HfZrTiIn (space group Pmmm, orthorhombic) / optB88-vdW (remark: doubtful: it includes the strain energy of another functional's geometry) / mixing enthalpy with respect to P4/mmm HfTi<sub>2</sub>In and P4/mmm HfZr<sub>2</sub>In 9.925 meV per atom